Sn6Te3Se2S in #12; r2SCAN+rVV10; interband ε2 (3 eV) 18; interband ε2 (5 eV) 3.5
La8IrSe4S3 in R-3m; r2SCAN+rVV10; interband ε2 (0.5 eV) 57; interband ε2 (0.75 eV) 39; interband ε2 (1 eV) 25; interband ε2 (1.25 eV) 10; interband ε2 (1.5 eV) 5.6; interband ε2 (2 eV) 3.9
BiNi2Te3 in #166; r2SCAN+rVV10; interband ε2 (0.5 eV) 62; interband ε2 (0.75 eV) 36; interband ε2 (1 eV) 33; interband ε2 (1.25 eV) 34; interband ε2 (1.5 eV) 21; interband ε2 (2 eV) 16
SrPtAuSn2 in P4/nmm; DFT-r2SCAN; interband ε2 (3 eV) 5.8; interband ε2 (5 eV) 6.9
La2GaGe2 in #12; DFT-r2SCAN; interband ε2 (3 eV) 16; interband ε2 (5 eV) 9.1
Mn2NiAl in I-4m2; DFT-r2SCAN; interband ε2 (3 eV) 18; interband ε2 (5 eV) 8.3
Hf2CuGa3 in #166; DFT-r2SCAN; interband ε2 (0.5 eV) 48; interband ε2 (0.75 eV) 51; interband ε2 (1 eV) 34; interband ε2 (1.25 eV) 20; interband ε2 (1.5 eV) 24; interband ε2 (2 eV) 18
Mg2AuZn3 in #69; DFT-r2SCAN; interband ε2 (3 eV) 11; interband ε2 (5 eV) 2.4
CaAg2Au4Ga in #166; DFT-r2SCAN; interband ε2 (0.5 eV) 59; interband ε2 (0.75 eV) 70; interband ε2 (1 eV) 45; interband ε2 (1.25 eV) 35; interband ε2 (1.5 eV) 30; interband ε2 (2 eV) 18
ScMg2Rh in #99; DFT-r2SCAN; interband ε2 (0.5 eV) 80; interband ε2 (0.75 eV) 72; interband ε2 (1 eV) 31; interband ε2 (1.25 eV) 21; interband ε2 (1.5 eV) 17; interband ε2 (2 eV) 13
HT-YbPdSb; DFT-r2SCAN; interband ε2 (0.5 eV) 44; interband ε2 (0.75 eV) 33; interband ε2 (1 eV) 12; interband ε2 (1.25 eV) 9.0; interband ε2 (1.5 eV) 8.4; interband ε2 (2 eV) 9.0
neptunium monocarbide (NpC) in #166; DFT-r2SCAN; interband ε2 (3 eV) 7.8; interband ε2 (5 eV) 9.0
LaNb2Os2 in #139; DFT-r2SCAN; interband ε2 (3 eV) 19; interband ε2 (5 eV) 15
Ba2CaSn2Sb4 in #12; r2SCAN+rVV10; interband ε2 (0.5 eV) 31; interband ε2 (0.75 eV) 29; interband ε2 (1 eV) 20; interband ε2 (1.25 eV) 14; interband ε2 (1.5 eV) 11; interband ε2 (2 eV) 12
Pt3In8Ga in Pm-3m; DFT-r2SCAN; interband ε2 (3 eV) 12; interband ε2 (5 eV) 5.1
Fe4Rh in #139; DFT-r2SCAN; interband ε2 (0.5 eV) 38; interband ε2 (0.75 eV) 33; interband ε2 (1 eV) 33; interband ε2 (1.25 eV) 28; interband ε2 (1.5 eV) 23; interband ε2 (2 eV) 22